First-principles data

We ran DFT (r2SCAN) on an O atom (neighbours Ga at 1.82 Å (which has 3 O), In at 2.18 Å (5 O), In at 2.18 Å (6 O); 3.13 Å from the defect) at an O vacancy (charge +1; the missing O was bonded to 3 In and 1 Ga; nearest metals In at 1.7 Å, Ga at 2.0 Å, In at 2.5 Å, In at 2.5 Å and Zn at 3.3 Å) in low-density amorphous InGaZnO4 (5.53 g/cm³) (remark: not checked against measurements; a learned potential made the glass; this form is never the stable one in HSE06) and found that its isotropic hyperfine interaction constant of the ¹⁷O nucleus is -35.4 MHz, its principal ¹⁷O HFCC (smallest in magnitude) is -24.0 MHz, its ¹⁷O hyperfine principal value (intermediate in magnitude) is -24.2 MHz and its largest-magnitude principal value of the ¹⁷O hyperfine tensor is -57.9 MHz.